Simulation summary

compound	case	theory	largest Cl-In-O angle [degrees]
gaseous InCl3(OMe2)	name: trichloro(dimethyl ether)indium	ωB97X-D3(BJ)	99
gaseous InCl3(thf)	name: trichloro(tetrahydrofuran)indium	ωB97X-D3(BJ)	100